First-principles data

A free-standing 0.45 nm thick (111) film of Pt (space group Fm-3m) (2 atomic layers) was studied in GGA-PBEsol (remark: not checked against measurements), where its excess energy with respect to bulk at 0 K equals 0.790 eV/atom and its energy relative to bulk, normalised to the nominal surface area (T = 0 K) equals 1.91 J/m^2.

The nitrogen–gallium complex (N(O)–Ga(Zn)) in InGaZnO4 (indium gallium zinc oxide) (space group P2/m, monoclinic) (Ga and Zn ordered in rows, charge +1, spin 1/2, on the O site with 2 Ga and 2 Zn at a mean 2.03 Å, about Cs symmetry, nucleus: N with 3 Ga at 1.93 to 1.96 Å, part of the defect and with the most spin) was studied in r²SCAN on HSE06 geometries, where its ¹⁴N nuclear quadrupole coupling constant equals 3.88 MHz and its net spin within the atom's Voronoi cell equals 0.821 electrons.

Within r²SCAN+rVV10, a capacitor at V = 0 (film: wurtzite GaN (0001), both electrodes: IrO2 (101) with O termination) (8 cation planes thick, rutile IrO2 strained to fit the film, single domain, at the interface that the polarization points away from) (remark: not checked against measurements; the electrode is strained by up to 5.6%; an interface reacted) is found to have a film–electrode spacing, measured from the outermost cations to the first electrode plane of 1.95 angstrom, a buckling of the first electrode layer of 0.49 angstrom, a total Bader charge in the interface-side half of the electrode slab of -0.71 e/nm², an average atoms-in-molecules (AIM) charge q(N) of the film's outermost nitrogen of -1.16 e and a maximum height of the film's N atoms above its outermost cation plane of 0.96 angstrom.

A Ga atom (neighbours O at 1.83, 1.89 and 1.93 Å; H at 1.55 Å; nearest metal Ga at 3.11 Å; 1.55 Å from the defect) at an O vacancy holding one H (charge -1; as H on metal; the missing O was bonded to 3 Ga; nearest metals Ga at 1.4 Å, In at 2.1 Å, Zn at 2.4 Å, Ga at 3.3 Å and Ga at 3.4 Å) in a-In–Ga–Zn–O with cation ratio In:Ga:Zn = 1:3:2 was studied in LAK ΔSCF on r²SCAN geometries (remark: not checked against measurements; a learned potential made the glass; metals trap two of the electrons, and in HSE06 such forms are almost never as stable as charge +1; without the cell's charged background, about 0.2 eV higher per unit of positive charge), where its gallium 2p core-level binding energy minus its mean value in the film without defects equals -0.25 eV.

AlMe2(OiPr) adsorbed on Si(111), with one H on each top Si atom (coverage 0.87 per nm², intact) was studied in HSE06-D3//r²SCAN+rVV10 (remark: not checked against measurements; counts from the monomer, though the vapour can be largely dimers), where its ΔE_ads (negative means binding) equals -0.64 eV.

Within BEEF-vdW on rescaled rev-vdW-DF2 geometries, Sb substituting for one Co atom at a depth of 2.1 Å in Al/Co-terminated CoAl(110) (remark: the same calculation in rev-vdW-DF2 missed its lab check on pure metals; metastable, as a structure with a displaced host atom lies over 1 eV lower) is found to have a formation energy of substitutional Sb on the Co site relative to SbH3(g) − 3/2 H2(g) and ferromagnetic Co(s) of 1.83 eV and a seg. energy (ref. like site at depth 4.1 Å, negative favors this site) of -1.34 eV.

The reaction N-H* + N-SiH(NMe2)2* → (N)2SiH(NMe2)* + HNMe2 (later ligand exchange; following N-H* + SiH(NMe2)3 → N-SiH(NMe2)2* + HNMe2; the grafted Si is bonded to one NH of the surface) on β-phase Si3N4(0001) with surface group densities of 6.0 nm⁻² (NH2) and 6.0 nm⁻² (NH) (1.50 nm² cell) was studied in transition-state theory on ωB97M-V//r²SCAN+rVV10 with a CCSD(T) cluster correction (remark: r2SCAN+rVV10 missed its lab check on barriers; a lower path may exist; may be largely strain), where its log10 of the rate coefficient for crossing the barrier, in s⁻¹, at 100 °C equals -21.2, its log10 of the rate coefficient for crossing the barrier, in s⁻¹, at 200 °C equals -14.2, its log10 of the rate coefficient for crossing the barrier, in s⁻¹, at 300 °C equals -9.6 and its log10 of the rate coefficient for crossing the barrier, in s⁻¹, at 400 °C equals -6.4.

Within LAK on r²SCAN geometries, a Zn atom (bonded to 4 O at 1.92 to 2.17 Å) in a-In–Ga–Zn–O with cation ratio In:Ga:Zn = 5:1:3 (defect-free, quenched sample 4) (remark: such values missed their lab check; a learned potential made the glass) is found to have a ⁶⁷Zn quadrupolar coupling constant C_Q of 21.8 MHz.

Si-O bond breaking by HF(aq) plus H3O⁺(aq) in SiO2 modeled as a Si(OSiH3)(OH)2-OSiH3 cluster (3 further explicit waters, etchant at 1 mol/L, its parts already together, associative path) was studied in ωB97M-V/SMD//B3LYP-D4 (remark: this method missed its lab check), where its electronic energy ΔE of the third reaction intermediate (adduct) measured from the separated reactants equals -43.8 kJ mol⁻¹, its ΔEel(separated reactants → TS4, Si–O scission) equals -38.4 kJ mol⁻¹ and its product complex (PC) electronic energy relative to infinitely separated reactants equals -59.2 kJ mol⁻¹.

A suspended (10-10)-oriented film, 0.84 nm in thickness, of MoP (molybdenum monophosphide) (space group P-6m2, hexagonal) (6 atomic layers, unlike faces with the top one P-terminated, with 9.7 Cl atoms/nm² adsorbed in an ordered layer on the top face) was studied in PBEsol on rescaled r²SCAN geometries, where its Fermi-level DOS normalized per conductor atom equals 0.690 states/(eV atom).

Within r²SCAN, wurtzite GaN with B on 2.08% of the cation sites (stress-free, one quasi-random Ga47BN48 cell, uniform polarization reversal through the layered hexagonal structure) is found to have a half the switched polarization along c of 134.7 μC/cm².

the gas-phase reaction Ti(C5Me5)(OiPr)3 → Ti(C5Me5)(OiPr)2 + OiPr was studied in PBE0-D3(BJ) (remark: not checked against measurements), where its bond strength as the dissociation enthalpy at T = 298 K equals 353.7 kJ mol⁻¹ and its reaction entropy at 298 K and 1 bar equals 209 J/(mol K).